Compound, Case, Theory, Remark, "As 3d5/2 CLS in the initial-state approximation, relative to the substrate peak [eV]"
bare GaAs(110), "surface As atom (bonded to 3 Ga, and to W of the adsorbate; 0.3 Å below the adsorbate-free surface's top heavy atom) beside the adsorbed product of the step WF6 → WF5* + F*, coverage 0.74 per nm²", r2SCAN ΔSCF on r2SCAN+rVV10 geometries, "its lab check passed, but had no case like this; the product may have lower forms", 0.13